DFT results

Task: estimate the LAK on r²SCAN geometries result for a Zn atom (bonded to 4 O; 3.47 Å from the defect) at an O vacancy holding two H (charge +2; as one H on metal and a hydroxyl; the missing O was bonded to 2 In, 1 Ga and 1 Zn; nearest metals Ga at 1.7 Å, Zn at 2.0 Å, In at 2.6 Å, In at 2.9 Å and Ga at 3.1 Å) in a-InGaZnO₄ (low density, 5.53 g/cc) (remark: such values missed their lab check; a learned potential made the glass; the sign means little, as η is near 1).
Answer: C_Q(⁶⁷Zn) 22.1 MHz

Task: estimate the r²SCAN with semicore states result for a Zn atom (bonded to 5 O at 1.92 to 2.33 Å) in a-InZnO (In:Zn = 1:3) (defect-free, quenched sample 3) (remark: such values missed their lab check; a learned potential made the glass).
Answer: C_Q(⁶⁷Zn) 18.4 MHz